Computed values

ReMnB (rhenium manganese boride) in Pnma; DFT (PBE); net magnetic moment μ: 0.00 μB per atom
Cr2Ge2Mn2N in I-4m2; r2SCAN+rVV10; net magnetic moment μ: 0.00 μB per atom